First-principles data

| Formula | Case | Theory | Remark | Decadic logarithm of the uptake rate ratio r(Mo(110))/r(Si3N4) at 250 °C | Decadic logarithm of the uptake rate ratio r(Mo(110))/r(Si3N4) at 400 °C |
|---|---|---|---|---|---|
| clean Mo(110) vs. a-Si3N4 bearing 4.3 NH2/nm² and 4.3 NH/nm² | initial uptake of MoCl5 after the inhibitor N,N-dimethylaniline (100 Pa; a layer with a one-molecule gap in each cell wherever it stays), precursor supplied at 10 Pa | transition-state theory on rev-vdW-DF2//r2SCAN+rVV10 (no better than guessing on published processes) | this method missed its lab check on sticking probabilities; first steps on ideal surfaces, not a film's selectivity; one patch of a glass that a learned potential made; the slab has a lower form; this approach missed its lab check on selectivity; uptake on Mo(110) may be too high; uptake on Si3N4 may be too high | 0.0 | 0.5 |